Simulation summary

Compound; Symmetry; Case; observed; Theory; Remark; Result
a free-standing (100) film of 8 cation layers cut from rock salt (Fm-3m) MgO; -; at -2% biaxial strain, bare; -; PBEsol on r2SCAN+rVV10 geometries; not checked against measurements; "surface energy (mean of both faces, relative to the equally strained crystal) 0.91 J/m2; energy relative to the bulk rock salt (Fm-3m) phase without strain 146 meV per cation; energy of the equally strained crystal that it was cut from relative to the bulk rock salt (Fm-3m) phase without strain 27.0 meV per cation; magnitude of the difference between its faces' vacuum levels 0.00 eV"
isolated slab with 8 metal-atom layers built from bulk ferroelectric Pca21 HfO2 in the (110) orientation; -; polarization along c, H2O adsorbed on both sides, 2 per side per 36 Å² surface cell; -; LDA on r2SCAN+rVV10 geometries; the same calculation in r2SCAN+rVV10 missed its lab check; "surface energy (mean of both faces, relative to the crystal and free H2O at 0 K) -0.02 J/m2; energy change from the bare film (per H2O taken up, negative if favorable) -2.158 eV"
Ni2Al3; P-3m1; (01-11) surface, outer planes as cut: Al/Al/Ni/Al at depths of 0.0/1.1/1.4/1.9 Å, axes: 4.0 × 4.0 × 4.9 Å; -; r2SCAN+rVV10//rev-vdW-DF2; not checked against measurements; surface energy (at mid-range chemical potentials) 2.24 J/m2
isolated slab with 6 metal-atom layers built from bulk ferroelectric Pca21 ZrO2 in the (001) orientation; -; polar c direction, ε∥ = +1.5% (biaxial), each 27 Å² cell carrying 1 extra OH⁻ on its positive surface and 1 extra H⁺ on its negative surface; -; r2SCAN on r2SCAN+rVV10 geometries; not checked against measurements; "surface energy (mean of both faces, relative to the equally strained crystal and free H2O at 0 K) 1.22 J/m2; energy relative to the bulk monoclinic (P21/c) phase without strain and free H2O at 0 K 412.0 meV per cation; energy of the equally strained crystal that it was cut from relative to the bulk monoclinic (P21/c) phase without strain 63.7 meV per cation"
RhAl; Pm-3m; (210) surface, outer planes as cut: Rh/Al/Rh/Al at depths of 0.0/0.7/1.3/2.0 Å; -; rev-vdW-DF2; not checked against measurements; "surface energy (at mid-range chemical potentials) 2.57 J/m2; surface energy (Al-poor limit) 2.20 J/m2; surface energy (Al-rich limit) 2.95 J/m2"
Al; Fm-3m; (223) surface, unreconstructed, vicinal to (111); Al (fcc, Fm-3m): mean surface energy = 1.1 J/m²; LDA on rescaled PBEsol geometries; not checked against measurements; surface energy 1.08 J/m2
M-phase (P21/c) Hf0.5Zr0.5O2 (100) film with 7 layers of metal ions and vacuum on both sides; -; alternately stacked hafnium and zirconium planes, uncoated; -; HSE06 on r2SCAN+rVV10 geometries; not checked against measurements; "surface energy (mean of both faces) 1.93 J/m2; energy relative to the bulk monoclinic (P21/c) phase 472.5 meV per cation; magnitude of the difference between its faces' vacuum levels 0.25 eV"
free-standing (0001) film of 9 cation layers cut from layered hexagonal (P63/mmc) AlN; -; 3.3 x 3.3 x 4.1 Å reference cell for hkl, uncovered surfaces; -; LDA on r2SCAN+rVV10 geometries; not checked against measurements; "surface energy (mean of both faces) 1.11 J/m2; energy relative to the bulk wurtzite (P63mc) phase 322.4 meV per cation; energy of the crystal that it was cut from relative to the bulk wurtzite (P63mc) phase 177.8 meV per cation; magnitude of the difference between its faces' vacuum levels 0.00 eV"
NiAl; Pm-3m; (6 -1 1) surface, unreconstructed, vicinal to Al-ended (100), lowest-energy edge termination in PBEsol at midway chemical potentials, whose least coordinated atom is Al with 7 neighbours, with 1 fewer Al atom per period than the crystal and its terraces would have; -; DFT (PBEsol); not checked against measurements; surface energy (chemical potentials midway between the pure elements' limits) 2.23 J/m2
TiN; Fm-3m; (111) crystal face, with N as the outermost atomic layer,, unreconstructed surface; -; LDA on rescaled PBEsol geometries; not checked against measurements; surface energy (chemical potentials midway between the pure elements' limits) 4.21 J/m2
NiSi2; -; (223) surface, fluorite structure, unreconstructed, terrace ending in a whole Si-Ni-Si layer, vicinal to (111), lowest-energy edge termination in PBEsol at midway chemical potentials, whose least coordinated atom is Si with 5 neighbours, stoichiometric; -; DFT (PBEsol); not checked against measurements; surface energy 1.40 J/m2
RuAl; Pm-3m; (100) face, outer planes as cut: Al/Ru/Al/Ru at depths of 0.0/1.5/3.0/4.5 Å; -; RPBE//rev-vdW-DF2; not checked against measurements; surface energy (at mid-range chemical potentials) 1.55 J/m2
VSi2; P6_222; (11-22) face, outer planes as cut: VSi2/VSi2/VSi/Si at depths of 0.0/0.3/0.6/0.7 Å; -; rev-vdW-DF2; not checked against measurements; surface energy 2.35 J/m2
isolated ZnO(110) slab of 12 cation planes built from the B1 (Fm-3m) phase; -; pristine surface; -; LDA on r2SCAN+rVV10 geometries; not checked against measurements; "surface energy (mean of both faces) 1.83 J/m2; energy relative to the bulk wurtzite (P63mc) phase 460.9 meV per cation; energy of the crystal that it was cut from relative to the bulk wurtzite (P63mc) phase 216.6 meV per cation; magnitude of the difference between its faces' vacuum levels 0.00 eV"
Ta; Im-3m; (5 5 -2) face, miscut from (110), without reconstruction; -; RPBE on rescaled PBEsol geometries; not checked against measurements; surface energy 2.46 J/m2
ScSi; Cmcm; (021) face, outer planes as cut: Si/Sc/Sc/Si at depths of 0.0/1.1/1.3/2.4 Å, axes: 4.0 × 9.9 × 3.7 Å; -; optB88-vdW//rev-vdW-DF2; not checked against measurements; surface energy 1.75 J/m2